trigonal silicon nitride (101̄0)/orthorhombic antimony trisulfide (100)
functional: r²SCAN+rVV10 with HSE06 band edges
valence offset (film less substrate): -0.465 eV
conduction offset (film less substrate): 3.89 eV

germanium/ZnS₀.₁₂₅Se₀.₈₁₂₅Te₀.₀₆₂₅ (substrate: Ge(110))
functional: HSE06 + SOC
remark: this method failed a lab check: barrier for electrons
electron barrier from the first layer into the second: 0.0357 eV

orthorhombic potassium aurate (010)/tetragonal copper gallium diselenide (101)
functional: r²SCAN+rVV10 with HSE06 band edges
valence offset (film less substrate): -0.202 eV
conduction offset (film less substrate): 1.33 eV

monoclinic Ba₂Bi₂O₅(100)/rhombohedral barium hexafluorostannate (112̄0)
functional: r²SCAN+rVV10 with HSE06 band edges
valence offset (film less substrate): 4.94 eV
conduction offset (film less substrate): -0.0848 eV

I4/mmm RbAgO(100) on I-42d CuInS2(103)
functional: r²SCAN+rVV10
work of separation: 0.878 J/m²
shortest distance across: 2.04 Å
interface dipole: -2.81 eV

cubic LaZn(110)/tetragonal barium titanate (100)
functional: r²SCAN+rVV10
shortest distance across: 2.45 Å
interface dipole: -1.02 eV

cubic TiPtGe(110)/cubic barium stannate (110)
functional: r²SCAN+rVV10 with HSE06 band edges
valence offset (film less substrate): 2.81 eV
conduction offset (film less substrate): 1.73 eV

F-43m GaP(110) on Ia-3 Y2O3(110)
functional: r²SCAN+rVV10 with HSE06 band edges
valence offset (film less substrate): 3.05 eV
conduction offset (film less substrate): -0.417 eV